Computed values

Task: estimate the r2SCAN result for Nb7Al9 (space group P4/mmm).
Answer: density ρ 5.62 g/cm^3, formation energy with respect to competing phases 92 meV per atom, crystal binding energy relative to isolated atoms 5.16 eV atom⁻¹ and DOS at the Fermi level 0.58 per eV per atom